{"formula": "In2Al2AsBi3", "sg": "R3m", "xc": "DFT-r2SCAN", "volume per atom [A^3/atom]": 32.7}